DFT results

compound	case	theory	²⁵Mg quadrupolar coupling constant C$_{Q}$ [MHz]	Voronoi spin population of the atom [electrons]
rock-salt magnesium oxide	Li-on-Mg substitution complexed with a N-on-O substitution, charge +3, spin 1/2, about Cs symmetry, nucleus: Mg with 5 O at 1.95 to 2.14 Å and 1 N at 2.34 Å, 2.34 Å from the atom with the most spin, mean of 2 alike	PBEsol on HSE06 geometries	6.47	0.007